First-principles data

crystal & case & method & remark & shortest bond length O-Hf [Å] & longest bond length O-Hf [Å] & bond length O-Mg (to the adsorbate) [Å] \\
\hline
hydroxylated monoclinic HfO2(-111), with 2.3 terminal OH, 2.3 bridging OH and 2.3 H2O per nm² & surface O atom (bonded to 3 Hf, and to Mg of the adsorbate; 1.8 Å below the adsorbate-free surface's top heavy atom) beside the adsorbed product of the step O-H* + MgCp2 → O-Mg(C5H5)* + CpH, coverage 0.76 per nm² & r2SCAN+rVV10 & the product may have lower forms & 2.11 & 2.28 & 2.17 \\